| Compound | Space group | System | Method | Remark | Result |
|---|---|---|---|---|---|
| Pb3Ge5 | Amm2 | +2.25% biaxial strain in the (010) plane | LDA | without LO-TO splitting | top zone-centre optical mode 234 cm-1 |
| RbAlSe2 | R-3m | - | PBEsol | - | heat of formation -0.99 eV atom⁻¹ |
| TaNbRu | Fmmm | - | HSE06 | doubtful: it includes the strain energy of another functional's geometry | heat of formation -0.18 eV atom⁻¹ |
| ZrTaSi | I4/mmm | - | PBEsol | - | V/N 17.7 A^3/atom |
| NbAl4 | R-3m | - | MACE-MPA-0 (machine-learned potential) | - | V/N 17.0 A^3/atom |
| Ga3Al2N4Sb | R3m | - | r²SCAN | - | heat of formation -0.78 eV atom⁻¹ |
| Zn4SSe2Te | Amm2 | - | PET-OMat-S+D3(BJ) (machine-learned potential) | - | G_Hill 25.65 GPa; Young's modulus (Voigt–Reuss–Hill average) 67.32 GPa; frequency of the highest optical mode at Γ in the computed cell 281.1 cm-1; VRH Poisson's ratio 0.312; polycrystalline longitudinal elastic wave velocity v_l 4.259 km/s; speed of sound (shear waves, polycrystal) 2.225 km/s |
| SrYSi2 | Amm2 | - | LDA | - | V/N 23.1 A^3/atom |